tetragonal Ti3TaRu2(110) [P4/mmm], 8.6 Å thick
functional: SOGGA
work function: 4.40 eV